{"compound": "tetragonal MnCuAs", "method": "r2SCAN", "3d-projected local density of states at the Fermi level per eV per manganese atom": 0.20, "3d-projected local density of states at the Fermi level per eV per copper atom": 0.027, "4s-projected local density of states at the Fermi level per eV per arsenic atom": 0.007, "4p-projected local density of states at the Fermi level per eV per arsenic atom": 0.080}
{"compound": "Ba3Y3MgSe8", "space_group": "R-3m", "method": "r²SCAN+rVV10", "5d-projected local density of states at the Fermi level per eV per barium atom": 0.46, "4d-projected local density of states at the Fermi level per eV per yttrium atom": 0.49, "4p-projected local density of states at the Fermi level per eV per selenium atom": 0.021}
{"compound": "LaZrAs₂", "space_group": "R3̄m", "method": "r2SCAN", "5d-projected local density of states at the Fermi level per eV per lanthanum atom": 0.39, "4f-projected local density of states at the Fermi level per eV per lanthanum atom": 0.13, "4d-projected local density of states at the Fermi level per eV per zirconium atom": 0.93, "4s-projected local density of states at the Fermi level per eV per arsenic atom": 0.005, "4p-projected local density of states at the Fermi level per eV per arsenic atom": 0.11}
{"compound": "Ag₂PoAt", "space_group": "P1̄", "method": "r²SCAN+rVV10", "4d-projected local density of states at the Fermi level per eV per silver atom": 0.014, "6p-projected local density of states at the Fermi level per eV per polonium atom": 0.14, "6p-projected local density of states at the Fermi level per eV per astatine atom": 0.022}
{"compound": "TaV2Mo2", "space_group": "R-3m", "method": "r2SCAN", "5d-projected local density of states at the Fermi level per eV per tantalum atom": 0.46, "3d-projected local density of states at the Fermi level per eV per vanadium atom": 1.02, "4d-projected local density of states at the Fermi level per eV per molybdenum atom": 0.35}
{"compound": "FePd₆Al", "space_group": "Cmmm", "method": "r2SCAN", "3d-projected local density of states at the Fermi level per eV per iron atom": 0.59, "4d-projected local density of states at the Fermi level per eV per palladium atom": 0.36, "3p-projected local density of states at the Fermi level per eV per aluminum atom": 0.13}
{"compound": "W₂Mo₁₃", "space_group": "P1̄", "method": "r2SCAN", "5d-projected local density of states at the Fermi level per eV per tungsten atom": 0.39, "4d-projected local density of states at the Fermi level per eV per molybdenum atom": 0.47}
{"compound": "Ba₂ZnGa₃Sn₄", "space_group": "P4̄m2", "method": "r2SCAN", "5d-projected local density of states at the Fermi level per eV per barium atom": 0.15, "3d-projected local density of states at the Fermi level per eV per zinc atom": 0.003, "4s-projected local density of states at the Fermi level per eV per gallium atom": 0.070, "4p-projected local density of states at the Fermi level per eV per gallium atom": 0.14, "5s-projected local density of states at the Fermi level per eV per tin atom": 0.040, "5p-projected local density of states at the Fermi level per eV per tin atom": 0.24}